- C15H10O2 in P-1: evGW0@r2SCAN theoretical energy gap 3.79 eV
- Zr2Si in P-62m: r²SCAN formation energy -0.78 eV per atom [lab value: Zr2Si (I4/mcm): formation enthalpy = -210 kJ/mol (298 K)]
- Ca2YTe3 in P-3m1: r2SCAN+D3(BJ)-ATM density of electronic states g(E) within roughly 0.2 eV on either side of the Fermi level 0.275 states/eV per atom
- Y5LiIn4 in P4/mmm: HSE06 theoretical energy gap 0.00 eV
- TaSiC2 in P-4m2: PET-MAD-S 1.6 (machine-learned potential) min. optical phonon freq. at Γ (imag. as negative) 242.7 1/cm
- AuCu5 in P-62m: EAM (force field) volume per atom 12.8 Å³ per atom
- In2BP2As in I-4m2: PBEsol volume per atom 20.8 Å³ per atom
- CoNi3Se4 in P-43m, -0.5% biaxial strain in the (110) plane: LDA density of electronic states g(E) within roughly 0.2 eV on either side of the Fermi level 0.845 states/eV per atom, degree of spin polarisation around EF 18.97 %, largest on-site spin moment 0.777 Bohr magnetons, magnetocrystalline anisotropy energy (MAE, easy axis positive) 0.000 meV atom⁻¹, magnetocrystalline anisotropy energy per unit volume (positive values favor an easy axis) 0.002 MJ/m³, M_orb for the most magnetic atomic species 0.030 Bohr magnetons
- ZnAg2SnS4 in I222: r²SCAN theoretical min. direct gap 1.505 eV
- TaW2Al5 in P4/mmm: EAM (force field) (remark: doubtful: it relaxed to a cell whose proportions differ from the given one's by over 8%) min. optical phonon freq. at Γ (imag. as negative) 58.91 1/cm
- Ru4NiAl5 in C2/m, +3% uniaxial strain along [010]: vdW-DF-cx density of electronic states g(E) within roughly 0.2 eV on either side of the Fermi level 0.510 states/eV per atom
- W2Re2S5Te3 in P3m1, +1% biaxial strain in the (0001) plane: r2SCAN+D3(BJ) volume per atom 20.3 Å³ per atom